First-principles data

Formula	Symmetry	System	Theory	Remark	Surface energy σ [J/m2]
MnCuAl2	P4/mmm, no. 123	(103) surface	DFT-r2SCAN	-	1.53
SbSi15F64	P-43m, no. 215	(111) surface	r2SCAN+rVV10	-	0.13
Ca3Ga3N5	P-1, no. 2	(21-2) surface	DFT (LDA)	-	1.23
Ba2Pd3	Cmce	(021) surface	DFT-r2SCAN	-	0.67
LiCN	Pnma, no. 62	(110) surface	DFT-r2SCAN	-	0.21
BeCdGe2P4	I-42m, no. 121	(114) surface	DFT-r2SCAN	may be polar	0.95
YZrRu2	P4/mmm, no. 123	(114) surface	r2SCAN+rVV10	-	2.44
Dy2Rh3Si	R-3m	(11-23) surface	DFT-r2SCAN	-	1.69
Fe5Pt	Cmmm, no. 65	(110) surface	DFT-r2SCAN	-	2.45
PdSi26C27	F-43m	(110) surface	DFT-r2SCAN	-	2.97
Nd3Pd5Sn5	C2/m, no. 12	(313) surface	DFT-r2SCAN	-	0.96
YRh2Sn	I4/mmm, no. 139	(301) surface	DFT-r2SCAN	perhaps lowered by a distortion	1.33